Calculated properties

## monoclinic Ba2LaRuO6 [C2/m], (11-1) face, O-terminated, with 2 Ba beneath, from the bulk band edges
DFT-r2SCAN results
VBM depth below vacuum: 3.40 eV